Simulation summary

1. melt-quenched amorphous InGaZnO₄ (quench rate 270 K/ps), In atom (bonded to 4 O; 3.87 Å from the defect) at an O vacancy holding one H (charge -1; as H on metal; the missing O was bonded to 2 In and 1 Ga; nearest metals Zn at 1.7 Å, In at 2.0 Å, In at 2.5 Å, Zn at 3.0 Å and Ga at 3.5 Å): r²SCAN (remark: not checked against measurements; a learned potential made the glass; it may ionize in a larger cell; metals trap two of the electrons, and in HSE06 such forms are almost never as stable as charge +1; without the cell's charged background, about 0.2 eV higher per unit of positive charge; with the core hole its sign may differ) In 1s binding energy shift in the initial-state approximation, relative to the In mean in the pristine film 0.11 eV, defect-induced initial-state shift in the In 1s binding energy of the same atom -0.10 eV
2. amorphous mixed oxide of indium, gallium and zinc in the atomic proportions 2:1:1, In atom (bonded to 5 O; 4.00 Å from the defect) at interstitial H (charge -1; as a hydroxyl; nearest metals In at 2.5 Å, Zn at 2.5 Å, In at 2.6 Å, In at 2.6 Å and Zn at 2.7 Å): r²SCAN (remark: not checked against measurements; a learned potential made the glass; metals trap two of the electrons, and in HSE06 such forms are almost never as stable as charge +1; without the cell's charged background, about 0.2 eV higher per unit of positive charge; with the core hole its sign may differ) In 1s binding energy shift in the initial-state approximation, relative to the In mean in the pristine film 0.02 eV, defect-induced initial-state shift in the In 1s binding energy of the same atom -0.03 eV
3. amorphous In2O3, In atom (bonded to 6 O; 3.51 Å from the defect) at interstitial H (charge +1; as a hydroxyl; nearest metals In at 2.6 Å, In at 2.6 Å, In at 2.9 Å, In at 3.0 Å and In at 3.2 Å): r²SCAN (remark: not checked against measurements; a learned potential made the glass; without the cell's charged background, about 0.2 eV higher per unit of positive charge; with the core hole its sign may differ) In 1s binding energy shift in the initial-state approximation, relative to the In mean in the pristine film -0.22 eV, defect-induced initial-state shift in the In 1s binding energy of the same atom -0.07 eV
4. amorphous indium-zinc oxide (1:1 In:Zn), In atom (bonded to 5 O; 2.96 Å from the defect) at interstitial H (charge -1; as H on metal; nearest metals Zn at 1.7 Å, In at 1.8 Å, Zn at 2.7 Å, Zn at 2.8 Å and Zn at 2.8 Å): r²SCAN (remark: not checked against measurements; a learned potential made the glass; usually not the lowest form at this charge; without the cell's charged background, about 0.2 eV higher per unit of positive charge; with the core hole its sign may differ) In 1s binding energy shift in the initial-state approximation, relative to the In mean in the pristine film 0.15 eV, defect-induced initial-state shift in the In 1s binding energy of the same atom -0.20 eV